Computed values

formula  symmetry  system  theory  remark  result
hafnon (HfSiO₄)  -  La_{Hf}-N_{O} pair, global-minimum configuration found for each charge state  DD-r2SCAN  the supercell may bias an open shell's anisotropy; not checked against measurements  slope of the defect formation energy versus biaxial strain in the (001) plane (tensile positive) for charge state 0 -446 meV/%; strain derivative of the defect formation energy for uniaxial stress along [100] (tensile strain positive), charge state 0, minimum over defect orientations -248 meV/%; strain derivative of the defect formation energy for uniaxial stress along [100] (tensile strain positive), charge state 0, maximum over defect orientations -175 meV/%
H/Ru(0001) (1 ML, fcc hollow)  -  C atom (in C16H41HfN4, which has no bond to the surface; bonded to 2 H, N and C; C-N 1.50 Å, C-C 1.52 Å; one of 3 alike) of reacted Hf(NEt2)4 (turned into C16H41HfN4 (with H from the slab, with no bond to the surface)), 0.63 nm⁻² coverage  r2SCAN+rVV10  other products may be lower  smallest bonded C–H distance 1.09 Å; longest C–H bond 1.10 Å; height along the surface normal, measured from the adsorbate-free slab's topmost heavy atom 4.0 Å
sphalerite-type GaN with Be and Ti occupying 8.33% and 8.33% of the cation sublattice, respectively  -  no applied stress, one SQS realization with cell contents Ga₄₀Be₄Ti₄N₄₈  PBEsol  not checked against measurements  cell length a 4.464 Å
bare α-Al2O3(0001)  -  Si atom (in C2H6ClSi; bonded to 2 C and Cl, and to O of the surface) of reacted SiMe2Cl2 (split into C2H6ClSi (on O) and Cl (on Al)), coverage 0.73 per nm²  PBEsol ΔSCF on r2SCAN+rVV10 geometries  its lab check passed, but had no case like this; other products may be lower  Si 2p3/2 binding energy (referenced to the vacuum level of the adsorbate-free surface, calibrated to one measured line) 106.77 eV
SiHMe3 adsorbed on bare rutile SnO2(110)  -  coverage 0.78 per nm², reacted: split into SiC2H6 (on O) and CH4 (unbound), 1 Si-H and 1 Si-C bonds opened and 1 C-H bond formed  RPBE-D3//r2SCAN+rVV10  not checked against measurements; electrons probably enter the slab's conduction band, so it's sensitive to the cell and method; depends on the slab's thickness; other products may be lower  reactive adsorption energy from the gas (negative if exothermic) -3.48 eV
a-InZnO (In:Zn = 2:1)  -  O atom (bonded to 2 In and 2 Zn; 3.77 Å from the defect) at an O vacancy (charge 0; the missing O was bonded to 4 In; nearest metals In at 1.4 Å, In at 2.0 Å, In at 2.4 Å, In at 2.8 Å and Zn at 3.7 Å)  r2SCAN  not checked against measurements; a learned potential made the glass; with the core hole its sign may differ  ΔE_B(O 1s, initial state) with respect to the pristine-film O average 0.17 eV; initial-state chemical shift of the O 1s XPS binding energy from the same atom's defect-free value -0.06 eV
single Ag atom adsorbed at the B step edge (triangular microfacet) of Ti(0001)  -  -  RPBE  the same calculation in r2SCAN+rVV10 missed its lab check on barriers  upper-terrace diffusion barrier (hopping) 0.050 eV; ledge diffusion barrier, hopping at the foot of the step 0.160 eV; E_a for step descent by hopping (initial state at the upper step edge) 0.558 eV; Schwoebel barrier for hopping over the step edge (descent saddle less terrace saddle) 0.500 eV; step-edge exchange barrier for downward transport, referenced to the adatom at the upper edge 0.503 eV; Ehrlich-Schwoebel (ES) barrier, exchange mechanism, as descent saddle minus terrace saddle 0.444 eV
alpha-cristobalite SiO₂ (101) surface carrying 4.9 × 10¹⁴ single silanols/cm²  -  band of the O-H stretch of OH bonded to Hf (the higher in wavenumber of 2 such; one mode per cell) at the reacting site after the step Hf-O-H* + SiMe3(NMe2) → Hf-O-SiMe3* + HNMe2 (earlier: HfCl4 binds at O-H and loses Cl as HCl, then H2O replaces the grafted group's Cl with OH, releasing HCl (three times)), in-plane cell area of 1.6 nm²  PBEsol  not checked against measurements; another conformer than in r2SCAN+rVV10; a dipole slope is far from the other methods'; the product may have lower forms  IR band intensity per simulation cell (electric field along the surface normal) 0.1 km/mol
ordered Hf₀.₅Zr₀.₅O₂  Pc, no. 7  C_{O}-Ga_{Hf} pair, polar orthorhombic phase, Hf and Zr in alternate (001) planes, charge 0, spin 1/2, on the O site with 2 Hf and 1 Zr at a mean 2.11 Å, about C1 symmetry, nucleus: Hf with 7 O at 2.09 to 2.29 Å, 3.06 Å from the atom with the most spin  HSE06  this charge is never the stable one; the isotropic part lacks core polarization  isotropic hyperfine coupling constant of ¹⁷⁷Hf 22.2 MHz; dipolar ¹⁷⁷Hf hyperfine coupling constant T (A∥ = a_iso + 2T) 1.20 MHz
HfC (hafnium carbide)  Fm3̄m, no. 225  rhodium diffusion via vacancies, substitutional on the C site, paired with V_C  RPBE on r2SCAN geometries  not checked against measurements; activation energies built on it missed their lab check  migration energy for three-dimensional diffusion 2.94 eV; highest transition-state energy among the impurity hops, referenced to the ground-state impurity–vacancy complex 1.10 eV
CuAu-I ordered In₀.₅Ga₀.₅As  P4̄m2, no. 115  Pd_{Ga} defect, ordered alloy, lowest-energy configuration for each charge state  HSE06  the spin is unsure; not checked against measurements  hydrostatic strain-induced shift in formation energy for charge state q = +1 at ΔV/V = -1.5%, with E_F at the valence band maximum -15 meV; hydrostatic strain-induced shift in formation energy for charge state q = +1 at ΔV/V = +1.5%, with E_F at the valence band maximum 13 meV; E_form(ε = +1%) − E_form(ε = 0), uniaxial σ ∥ [100] in tetragonal indexing, q = +1, E_F = E_V, lowest-energy orientation -70 meV
tetragonal GeO₂  -  Alᵢ defect, +3 charge state, 1 × 10²⁰ defects per cm³, excluding phonon scattering by free carriers  HSE06 (partly with r2SCAN force constants) + T-matrix and Boltzmann transport  the same calculation in r2SCAN missed its lab check on dopants that give free carriers; the defect's scattering is probably a little low  mean phonon-defect scattering rate at 1.5 THz (force-constant perturbation only) 4.4 ns⁻¹; mean phonon-defect scattering rate at 2 THz (force-constant perturbation only) 16 ns⁻¹; mean phonon-defect scattering rate at 3 THz (force-constant perturbation only) 100 ns⁻¹; mean phonon-defect scattering rate at 4 THz (force-constant perturbation only) 270 ns⁻¹; mean phonon-defect scattering rate at 6 THz (force-constant perturbation only) 160 ns⁻¹; mean phonon-defect scattering rate at 8 THz (force-constant perturbation only) 150 ns⁻¹
Al adatom on Au(100)  -  -  transition-state theory on r2SCAN+rVV10  this method missed its lab check on barriers; a lower route may have been missed; the prefactor is assumed, and may be tenfold off; only a scale, as the barrier is under 3 kT  exchange rate per path with a surface atom at 250 °C 5.8e+11 s⁻¹; exchange rate per path with a surface atom at 400 °C 1e+12 s⁻¹
otherwise hydrogen-terminated Si(001) 2x1 surface  -  reaction SiF4(g) → SiF3* + F* (dissociative adsorption) at neighbouring atoms of two dimers in one row (bare Si and bare Si), A = 2.36 nm² per surface cell  ωB97M-V//r2SCAN+rVV10  r2SCAN+rVV10 missed its lab check on barriers  ΔE‡ (from the adsorbed state) 0.22 eV; transition-state energy relative to the separated reactants -0.04 eV; reverse activation energy 2.34 eV; maximum uphill energy along the reaction pathway, from any state to any later one 0.22 eV
the aqueous cleavage of the Si-C bond of SiH-CH2 at a corner of the cage Si4(CH2)6, whose other corners bear H (a cluster model of SiC) by F⁻  -  3 further explicit waters, etchant at 1 mol/L, associative path  PBE0-D3(BJ)/SMD//B3LYP-D4  this method missed its lab check  ΔG of the reactant complex vs. separated reactants (25 °C) 33.8 kJ/mol; first transition-state free energy referenced to the reactants at infinite separation (silicon–fluorine bond formation, 25 °C) 132.7 kJ/mol; Gibbs free energy of the intermediate (adduct) relative to the separated reactants at 25 °C 123.4 kJ/mol; ΔG of the product complex vs. separated reactants (25 °C) 26.4 kJ/mol
combined attack of HF and H₃O⁺ on a Ti(OH)F₂-OTi(OH)₃ cluster representing TiO₂ with Ti–O bond rupture in aqueous medium  -  pathway with the new ligand coordinating to the metal first, 3 additional explicit waters, preformed etchant complex at 1 mol/L  ωB97M-V/SMD//B3LYP-D4  this method missed its lab check; includes the metal's uptake of water; the metal may hold too few waters; forms with a further bridge, which can be much lower, were left out  ΔG of the reactant complex vs. separated reactants (25 °C) -53.0 kJ/mol; first transition-state free energy with respect to infinitely separated reactants (titanium–fluorine bond formation and hydrogen transfer, 25 °C) -29.7 kJ/mol; G(first intermediate) − G(separated reactants) at 25 °C (intermediate with the bond intact and a new non-water group on the metal) -92.0 kJ/mol; ΔG(TS2, 2 H transfers) vs. separated reactants at 25 °C -43.3 kJ/mol; relative Gibbs energy ΔG of INT2 (bond uncleaved, incoming non-water group bound to the metal, 25 °C, separated reactants as zero) -76.3 kJ/mol; free energy of the third transition state (Ti-O bond breaking) with respect to the isolated reactants at 25 °C -35.0 kJ/mol
bare NiAl(110)  -  ordered monolayer of the alkyne C20H38 (R-C≡CH → RCC* + ½ H2, R = octadecyl), 3.46 molecules per nm², 2 per cell  optB88-vdW on rev-vdW-DF2 geometries  not checked against measurements  SAM formation energy per molecule vs the unfunctionalized surface and gas-phase precursor (negative if exothermic) -3.07 eV
neutral complex [RuO₂(C₃H₃O₄)(OH)(H₂O)] in water  -  trigonal bipyramidal, triplet, ligand bound by 1 carboxyl O, protonated at carboxyl O; ligand, in any protonation state: malonate  ωB97M-V/SMD//B3LYP-D4 with no outer waters  -  energy of the highest occupied molecular orbital -10.336 eV; LUMO energy (may be a diffuse state) -2.194 eV; solvation energy ΔE_solv in implicit solvent -135.3 kJ/mol; magnitude of the dipole moment 14.77 D
Hf₀.₅Zr₀.₅O₂ in the polar orthorhombic Pca2_1 phase  -  -2% biaxially strained (101) film, disorder represented by a single Hf₁₆Zr₁₆O₆₄ SQS, concerted polarization flip via Pbcm as the oxygens pass between cations from one side of their plane to the other  LDA  not checked against measurements  activation barrier for ferroelectric switching 124.8 meV per formula unit; c-axis spontaneous polarization, half the polarization change on switching 65.1 μC/cm2
amorphous TiSi2O6  -  one Cl2 molecule, at one cell's lowest site, centred 2.7 Å from the nearest atom of the undisturbed glass, closest contact Cl to Ti 2.76 Å  rev-vdW-DF2 on r2SCAN+rVV10 geometries  not checked against measurements; a learned potential made the glass; bonds of the glass change; for the intact gas, which may also react with the glass; counted from a lower form of the glass  incorporation energy relative to the isolated gas species (negative if bound) 0.11 eV
the gas-phase abstraction Ru(C6H6)(chd) + Br → Ru(cyclo[CH2CHCHCHCHCH])(C6H6) + HBr  -  chd: 1,3-cyclohexadiene  PBE0-D3(BJ)//ωB97X-D3(BJ)  the same calculation in ωB97M-V missed its lab check on transition metals' reaction enthalpies  ΔH of reaction at 298 K -10.0 kJ/mol
pristine Ta-terminated θ-TaN (0001) surface  -  ordered monolayer of the phosphonic acid C10H6F17O3P (R-PO(OH)2 → RPO3H* + ½ H2, R = 1H,1H,2H,2H-perfluorodecyl), packing density 2.69 molecules/nm², 1 per supercell  BEEF-vdW on rev-vdW-DF2 geometries  this kind of calculation missed its lab check; such changes were mostly too negative; a packing that reacted further is lower, so the layer may not last  work function shift relative to the uncoated surface -1.75 eV
AlN (aluminum nitride)  P6₃mc, no. 186  (101̄0) cleavage through a layer of substitutional Ge on Al sites, wurtzite, 1.62 Ge atoms/nm² (1 per 4 primitive surface cells), charge-neutral supercell, cleavage across an interlayer spacing of 1.79 Å, both faces terminated by Al and N, Ge in the bulk before cleavage  r2SCAN  on a k-mesh that may miss the band edges  computed E_g (including defect states, if any) 0.65 eV
the reaction CHCHCHCC* → CCHCHCC* + H* on Ir(100)  -  -  RPBE//rev-vdW-DF2  not checked against measurements  ΔE of reaction with adsorbates at infinite separation 0.27 eV